Simulation summary

Q: What does DFT (r2SCAN) give for hexagonal Zr5CSb3 (space group P6_3/mcm, #193)?
A: The volume per atom is 20.0 Å³/atom.

Q: What does DFT (r2SCAN) give for tetragonal CoNb2 (space group I4/mcm, #140)?
A: The mean formation energy of a set of vacancies is 2.56 eV.

Q: What does DFT (r2SCAN) give for a (110)-oriented surface of tetragonal BeCd11Mg4Te16 (space group I-42m, #121)?
A: The surface energy σ is 0.30 J/m².

Task: estimate the hybrid DFT (HSE06) result for orthorhombic silver(III) oxide (space group Fdd2, #43).
Answer: first-step weight loss due to O2 release 12.1 %

Q: What does rev-vdW-DF2 give for rhombohedral BiTlO3 (space group R3c, #161)?
A: The heat of formation is -1.02 eV per atom.

Q: What does DFT (r2SCAN) give for monoclinic BeIr2Dy2 (space group C2/c, #15)?
A: The ρ is 12.74 g/cm3, the energy above the convex hull of competing phases is 3 meV/atom and the electronic density of states at the Fermi level N(EF) is 0.39 per eV per atom.

Task: estimate the RPBE result for a (010)-oriented surface of orthorhombic SnSc5 (space group Cmcm, #63).
Answer: RPBE ΔE_ads(*N) -3.10 eV

Q: What does DFT (r2SCAN) give for Mg4CdTe5 (space group I-4)?
A: The net magnetization is 0.00 μB per atom.

Task: estimate the DFT (r2SCAN) result for monoclinic V47ZrN24 (space group Cm, #8).
Answer: ρ 6.23 g/cm3, energy above the convex hull of competing phases 17 meV/atom, cohesion energy 5.81 eV per atom and electronic density of states at the Fermi level N(EF) 0.50 per eV per atom

Task: estimate the DFT (r2SCAN) result for interstitial S in La2Ga6Al (space group P-3m1).
Answer: binding energy of an extra sulfur atom to the host lattice -0.06 eV, volume change on inserting one S atom 28.3 Å^3 and difference in total cell magnetic moment (with minus without one interstitial S atom) 0.00 μ_B

Q: What does DFT (r2SCAN) give for the (-111) surface of Ca4Ti4O11 (space group P1)?
A: The surface energy σ is 1.15 J/m².

Task: estimate the DFT (r2SCAN) result for orthorhombic Al2Pd3 (space group Pnma, #62).
Answer: ρ 8.67 g/cm3, energy above the convex hull of competing phases 14 meV/atom, cohesion energy 4.75 eV per atom and electronic density of states at the Fermi level N(EF) 0.32 per eV per atom